DFT results

B2GP-PLYP-D3(BJ)//ωB97X-D3(BJ) predicts that the gas-phase dissociative electron attachment e⁻ + Ti(OMe)3(SMe) → Ti(OMe)2(SMe)⁻ + OCH3 (remark: not checked against measurements) has a thermochemical threshold at 0 K of 3.90 eV. PBEsol predicts that polar orthorhombic (Pca21) ZrO2 with Y on 6.25% of the cation sites and compensating vacancies on 1.56% of the O sites, with the dopants filling adjacent cation planes in turn, normal to the polar phase's b axis (stress-free, Zr30Y2O63 cell) (remark: not checked against measurements) has a B$_{H}$ of 200 GPa and a Hill average of the shear modulus, μ$_{H}$ of 95 GPa. PBE0-D3(BJ)//ωB97X-D3(BJ) predicts that the gas-phase ion-pair formation e⁻ + AlMeBr2 → AlMeBr⁺ + Br⁻ + e⁻ (remark: not checked against measurements) has a thermochemical threshold at 0 K of 7.93 eV. HSE06 predicts that P on O's site in α-quartz SiO2 (P3221) (charge 0, spin 1/2, about C1 symmetry, nucleus: P with 2 Si at 2.16 to 2.17 Å, part of the defect and with the most spin) (remark: the isotropic part lacks core polarization) has a ³¹P Fermi contact hyperfine constant of 135 MHz and a ³¹P anisotropic hyperfine coupling constant b (A∥ = a + 2b) of 282 MHz. B3LYP-D4/C-PCM predicts that the first intermediate in the aqueous cleavage of the Si-C bond of SiF3-CH2SiH3 (a cluster model of SiC or SiCO) by F⁻ (3 further explicit waters, etchant at 1 mol/L, associative path; at this point: adduct) has a Si(central)–C(leaving) bond length of 1.858 Å. rev-vdW-DF2 predicts that CH$_{2}$CH(ads) on nitrogen-terminated ε-TaN(10-11) has a Bader charge on the adsorbate (net) of -1.20 e, a work function change upon adsorption at one adsorbate per 1.12 nm² of -0.14 eV and a highest unscaled harmonic adsorbate frequency ω$_{max}$ of 2961 cm-1. ωB97M-V//ωB97X-D3(BJ) predicts that the gas-phase dissociation Si(CH2SiMe3)F3 → SiF3 + CH2SiMe3 (remark: not checked against measurements) has a 0 K bond dissociation energy of 4.50 eV. PBEsol gives an uncharged 180° domain wall in a CuInP2S6-type monolayer of CuInP2S6 (at -2% biaxial strain, started between two rows of mobile ions, two walls per 4 cells) (remark: not checked against measurements; the wall may be at a saddle, and functionals differ widely) a domain wall formation energy (< 0 when stripe domains are lower in energy) of -6.64 meV/Å, a wall width (from the steepest gradient between rows) of 5.2 Å and a maximum polar displacement within a domain as a fraction of the single-domain value of 1. LDA gives anatase (TiO$_{2}$)_8 containing 2 substitutional Zr at Ti positions (one quasi-random supercell, fully relaxed lattice, P-1 symmetry, parent anatase axes a ≤ b, monodomain response at 0 K and fixed strain) (remark: the same calculation in r2SCAN+rVV10 missed its lab check) a mean static dielectric constant ε$_{0}$ of 49.6, a static dielectric constant ε$_{0}$ in the a direction of 80.2, a static permittivity ε$_{b}$ of 45.5 and a c-axis static κ of 23.0. B3LYP-D4/C-PCM with no outer waters predicts that [Ru(NH$_{3}$)$_{2}$(H$_{2}$O)$_{4}$]3+ in water (S = 1/2 state in an octahedral environment) has a highest harmonic vibrational frequency of 3788 cm-1. DLPNO-CCSD(T)/CBS//B3LYP-D4 plus ωB97M-V/SMD solvation gives the two-HF pathway for Si–N cleavage of the silicon nitride model cluster Si(OH)$_{3}$-NH$_{2}$ in water (associative route in 1 M pre-associated etchant with 3 extra explicit solvent waters) (remark: this method missed its lab check) a ΔG of the reactant complex vs. separated reactants (25 °C) of -6.1 kJ mol⁻¹, a G$_{rel}$ of the Si–F bond-forming, H-transfer transition state TS1 (25 °C, zero at separated reactants) of 2.8 kJ mol⁻¹, a ΔG$_{IM}$ relative to the sum of the isolated reactants (adduct intermediate, T = 25 °C) of -45.6 kJ mol⁻¹, a ΔG(isolated reactants → transition state 2) for cleavage of the Si–N bond at 25 °C of -29.2 kJ mol⁻¹ and a Gibbs free energy of the product complex relative to the separated reactants at 25 °C of -74.5 kJ mol⁻¹. HSE06 gives a Te$_\text{C}$ center in 4H-SiC (P6$_{3}$mc) (Wyckoff 2a site, 4-fold coordinated by Si, mean neighbour distance 1.89 Å) (remark: this charge state isn't settled) a closest tellurium–silicon distance, charge state 0 of 2.36 Å and an off-centre displacement of the Te atom at charge 0 of 0.05 Å. ωB97M(2)//PBE0-D3(BJ) gives the gas-phase reaction [InH2(OMe)]2 → 2 InH2(OMe) (remark: not checked against measurements) a ΔH$_{diss}$(298 K) of 209.9 kJ mol⁻¹. r²SCAN on HSE06 geometries predicts that a N$_\text{i}$ center in GaAs (charge 0, spin 1/2, about C2v symmetry, nucleus: Ga with 4 As at 2.43 to 2.45 Å, 5.8 Å from the atom with the most spin, mean of 4 alike) has a site spin magnetisation (Voronoi-cell integration) of 0.009 electrons. r²SCAN gives an O atom (bonded to 2 In, 1 Ga and 1 Zn at 1.87 to 2.38 Å) in amorphous InGaZnO4 (defect-free, quenched sample 3) (remark: such values missed their lab check; a learned potential made the glass; the sign means little, as η is near 1) a ¹⁷O quadrupolar coupling constant C_Q of -3.71 MHz and an EFG asymmetry parameter η of 0.92. r²SCAN+rVV10//rev-vdW-DF2 predicts that the molybdenum (321) surface with adsorbed CH$_{3}$C (in-plane cell area 1.11 nm²) (remark: a forced packing, past saturation) has a mean formation energy per adsorbate at 13.5 per nm², against CH$_{4}$(g) and H$_{2}$(g) of 2.45 eV. r²SCAN gives the junction of (001)-oriented rock-salt TiN with (111)-oriented face-centered cubic copper (listed bottom to top, common cell with 3:5 surface unit cells, peak strain 1.7%, successive crystals' close-packed directions rotated 14°) (remark: an idealized interface) an interlayer spacing (between the lower TiN and the upper Cu) of 2.40 Å, a minimum N–Cu separation between the underlying TiN and the overlying Cu of 2.14 Å and a minimum Ti–Cu separation between the underlying TiN and the overlying Cu of 2.63 Å. harmonic transition-state theory on r²SCAN+rVV10//rev-vdW-DF2 gives the reaction cyclo[CH2CH2CH2CH2CH2CH]* → cyclo[CH2CH2CH2CH2CHCH]* + H* on Si-terminated Mo3Si(110) (remark: the same calculation in rev-vdW-DF2 missed its lab check on barriers) a log10(k$_{f}$/s⁻¹) at 200 °C of 1.2, a log10(k$_{f}$/s⁻¹) at 300 °C of 3.4, a log10(k$_{f}$/s⁻¹) at 400 °C of 4.9 and a log10 of the site-normalized backward rate constant in s⁻¹ at unit coverages, 300 °C of 9.9. r²SCAN+rVV10 predicts that the reaction H(surface) + 1/2 F2(g) → F(surface) + 1/2 H2(g) on Si$_{0.5}$Ge$_{0.5}$(100)(2×1) with one H per dimer atom, after H-to-F exchange of 4.9 H/nm² (surface area of 1.23 nm² per cell) (remark: this method missed its lab check on metals; a rebuilt layer, which a real surface needn't reach; one random arrangement of the alloy) has an average reaction energy from zero to this coverage of -3.66 eV. r²SCAN+rVV10 predicts that a surface Ru atom (bonded to O and 9 Ru, and to N of the adsorbate; 1.1 Å below the adsorbate-free surface's top heavy atom; one of 2 alike) beside reacted NF3 (split into FN (on Ru) and 2 × F (on Ru)) on (0001) face of ruthenium with 25% of its hcp hollows filled by oxygen in a 2×2 superstructure (θ = 0.99 nm⁻²) (remark: other products may be lower) has a Ru–O bond length of 2.03 Å, a smallest bond length d(Ru–Ru) of 2.60 Å, a largest bonded Ru–Ru distance of 2.84 Å and a surface–adsorbate Ru–N bond length of 1.98 Å. RPBE-D3//r²SCAN+rVV10 predicts that AlMe2Cl adsorbed on bare hexagonal La2O3(0001) (molecular adsorption, coverage 0.83 nm⁻²) (remark: not checked against measurements) has an adsorption energy with respect to 1/2 (AlMe2Cl)2(g) of -1.69 eV. B3LYP-D4/C-PCM predicts that the aqueous cleavage of the Si-C bond of Si(OH)3-C≡CH (a cluster model of a low-k film, as made or after a plasma) by F⁻ (3 further explicit waters, etchant at 1 mol/L, associative path) (remark: this method missed its lab check; B3LYP-D4 and ωB97M-V disagree, so the saddle may be misplaced) has an increase in Gibbs energy at 25 °C across the pair of points setting the barrier in ωB97M-V of 86.5 kJ mol⁻¹. PBE0-D3(BJ)//ωB97X-D3(BJ) predicts that the gas-phase dissociative electron attachment e⁻ + Se(NMe2)(OH) → Se(NMe2) + OH⁻ (remark: not checked against measurements) has a thermochemical threshold at 0 K of 0.91 eV. ωB97X-D3(BJ) predicts that gaseous MgS⁺ (doublet, cation of: magnesium monosulfide) has an internuclear separation R(Mg–S) of 2.223 Å.